First-principles data

In2GaAlSe6 (space group C2/c) | r2SCAN+rVV10 | mean Bader basin volume V_Bader of In 17.8 Å3 | mean Bader basin volume V_Bader of Ga 14.5 Å3 | mean Bader basin volume V_Bader of Al 6.2 Å3 | mean Bader basin volume V_Bader of Se 33.6 Å3
intermetallic TaNb2Sn (space group P42/mmc) | r2SCAN | mean Bader basin volume V_Bader of Ta 18.1 Å3 | mean Bader basin volume V_Bader of Nb 17.2 Å3 | mean Bader basin volume V_Bader of Sn 21.9 Å3
intermetallic CrPdAl2 (space group P4/mmm) | r2SCAN | mean Bader basin volume V_Bader of Cr 15.5 Å3 | mean Bader basin volume V_Bader of Pd 22.5 Å3 | mean Bader basin volume V_Bader of Al 9.7 Å3
potassium tantalum sulfide KTaS5 (space group P21/c) | r2SCAN | mean Bader basin volume V_Bader of K 22.0 Å3 | mean Bader basin volume V_Bader of Ta 11.5 Å3 | mean Bader basin volume V_Bader of S 26.8 Å3
Cd3ZnSe4 (space group P-43m) | r2SCAN+rVV10 | mean Bader basin volume V_Bader of Cd 22.0 Å3 | mean Bader basin volume V_Bader of Zn 15.0 Å3 | mean Bader basin volume V_Bader of Se 33.4 Å3
barium gold indium antimonide Ba2Au4In3Sb (space group P-4m2) | r2SCAN | mean Bader basin volume V_Bader of Ba 27.5 Å3 | mean Bader basin volume V_Bader of Au 28.9 Å3 | mean Bader basin volume V_Bader of In 22.5 Å3 | mean Bader basin volume V_Bader of Sb 28.2 Å3
thallium silver manganese chloride TlAg2MnCl6 (space group P1) | r2SCAN+U+rVV10 | mean Bader basin volume V_Bader of Tl 30.7 Å3 | mean Bader basin volume V_Bader of Ag 17.9 Å3 | mean Bader basin volume V_Bader of Mn 11.6 Å3 | mean Bader basin volume V_Bader of Cl 27.8 Å3
strontium copper silver arsenide Sr2Cu4AgAs3 (space group P-4m2) | r2SCAN | mean Bader basin volume V_Bader of Sr 18.0 Å3 | mean Bader basin volume V_Bader of Cu 14.8 Å3 | mean Bader basin volume V_Bader of Ag 20.1 Å3 | mean Bader basin volume V_Bader of As 24.0 Å3